formula; symmetry; theory; result
Ba2RhZn3Ge4; P-4m2; DFT (r2SCAN); "electrons per atom (filled shells, Ge 4s) 1.7; band centre from the Fermi level (filled shells, Ge 4s) -8.42 eV; electrons per atom (filled shells, Ge 4p) 3.5; band centre from the Fermi level (filled shells, Ge 4p) -2.72 eV"
trigonal Cs3Ag2HgF9; P-3m1, no. 164; DFT (r2SCAN); "electrons per atom (filled shells, F 2p) 5.7; band centre from the Fermi level (filled shells, F 2p) -3.30 eV"
orthorhombic Na2BaNb2O7; Imm2, no. 44; DFT (r2SCAN); "electrons per atom (filled shells, Ba 5p) 5.9; band centre from the valence band top (filled shells, Ba 5p) -10.22 eV; electrons per atom (filled shells, Nb 4d) 2.6; band centre from the valence band top (filled shells, Nb 4d) -3.50 eV; electrons per atom (filled shells, O 2p) 5.0; band centre from the valence band top (filled shells, O 2p) -2.14 eV"
orthorhombic Cs2CuMnS4; Fddd, no. 70; r²SCAN+rVV10; "electrons per atom (filled shells, S 3p) 4.8; band centre from the valence band top (filled shells, S 3p) -2.85 eV"
triclinic PtC10N2H8Br2Cl2; P-1, no. 2; r²SCAN+rVV10; "electrons per atom (filled shells, C 2p) 2.6; band centre from the valence band top (filled shells, C 2p) -5.73 eV; electrons per atom (filled shells, Br 4p) 5.0; band centre from the valence band top (filled shells, Br 4p) -3.15 eV; electrons per atom (filled shells, Cl 3p) 5.5; band centre from the valence band top (filled shells, Cl 3p) -2.46 eV"
orthorhombic ScMn6Sn4Ge2; Amm2, no. 38; DFT (r2SCAN); "electrons per atom (filled shells, Sc 3d) 2.0; band centre from the Fermi level (filled shells, Sc 3d) -1.88 eV; electrons per atom (filled shells, Mn 3d) 5.7; band centre from the Fermi level (filled shells, Mn 3d) -2.81 eV; electrons per atom (filled shells, Sn 5s) 1.5; band centre from the Fermi level (filled shells, Sn 5s) -7.94 eV"
tetragonal BaYCuFeO5; P4mm, no. 99; r²SCAN+U; "electrons per atom (filled shells, Ba 5p) 5.9; band centre from the valence band top (filled shells, Ba 5p) -11.76 eV; electrons per atom (filled shells, Y 4d) 1.2; band centre from the valence band top (filled shells, Y 4d) -3.85 eV; electrons per atom (filled shells, Cu 3d) 9.2; band centre from the valence band top (filled shells, Cu 3d) -2.66 eV"
triclinic C12H11ClN4O; P-1, no. 2; r²SCAN+rVV10; "electrons per atom (filled shells, N 2p) 3.6; band centre from the valence band top (filled shells, N 2p) -4.51 eV; electrons per atom (filled shells, Cl 3p) 5.0; band centre from the valence band top (filled shells, Cl 3p) -3.39 eV"
Ba2SrBiO6; P21/c; DFT (r2SCAN); "electrons per atom (filled shells, O 2p) 5.1; band centre from the Fermi level (filled shells, O 2p) -1.22 eV"
rhombohedral NaCePo2; R-3m, no. 166; r²SCAN+rVV10; "electrons per atom (filled shells, Ce 5d) 1.8; band centre from the valence band top (filled shells, Ce 5d) -2.31 eV; electrons per atom (filled shells, Ce 4f) 1.2; band centre from the valence band top (filled shells, Ce 4f) -0.12 eV; electrons per atom (filled shells, Po 6p) 4.7; band centre from the valence band top (filled shells, Po 6p) -1.90 eV"
La2Pt12Ga7; P-6; DFT (r2SCAN); "electrons per atom (filled shells, Ga 4s) 1.2; band centre from the Fermi level (filled shells, Ga 4s) -7.41 eV; electrons per atom (filled shells, Ga 4p) 2.2; band centre from the Fermi level (filled shells, Ga 4p) -4.16 eV"
KH2PO2; C2/c; DFT (r2SCAN); "electrons per atom (filled shells, K 3p) 6.0; band centre from the valence band top (filled shells, K 3p) -10.91 eV; electrons per atom (filled shells, H 1s) 1.1; band centre from the valence band top (filled shells, H 1s) -3.84 eV; electrons per atom (filled shells, P 3p) 1.9; band centre from the valence band top (filled shells, P 3p) -4.75 eV"